crystal  symmetry  functional  result
Sm3Tb(PO4)4  Cm, No. 8  r2SCAN meta-GGA  electron effective mass along [010] 1.9 mₑ; electron effective mass along a direction 7° from [10−1] 2.2 mₑ; electron effective mass along a direction 7° from [101] 2.4 mₑ
Sr2PtCu3  Pmm2, No. 25  r2SCAN meta-GGA  imaginary dielectric function ε2 (interband only) at 3 eV 9.5; imaginary dielectric function ε2 (interband only) at 5 eV 4.1
K2Pt(CN)4  Pccn, No. 56  HSE06 hybrid DFT  computed lowest direct bandgap 3.19 eV; computed band gap with SOC 3.01 eV; computed direct band gap with SOC 3.01 eV
CsTlPu2Cl8  P2/m, No. 10  r²SCAN+U  magnitude of the Pu spin magnetic moment with spin-orbit coupling 4.53 μB
Tl3Pr3HfS8  R-3m, No. 166  r²SCAN+rVV10  average net Bader charge per Tl atom 0.64 e; average net Bader charge per Pr atom 1.95 e; average net Bader charge per Hf atom 2.27 e; average net Bader charge per S atom -1.25 e
RbVH2Cl8  P-1, No. 2  r²SCAN+rVV10  VB1–VB2 splitting 0.14 eV
CoRuAlSi  Pmmm, No. 47  r2SCAN meta-GGA  absolute value of eQV_zz/h at the ruthenium nucleus 17.0 MHz; highest zero-field quadrupole resonance frequency of the Ru nuclei 5.09 MHz; principal component of the electric field gradient at the aluminum site 1.26 ×10²¹ V/m²; Al-site field-gradient asymmetry parameter 0.67; absolute value of eQV_zz/h at the aluminum nucleus 4.46 MHz; highest zero-field quadrupole resonance frequency of the Al nuclei 1.25 MHz
C9H14BrNO  Cc  r²SCAN+rVV10  average volume per atom 8.4 A^3/atom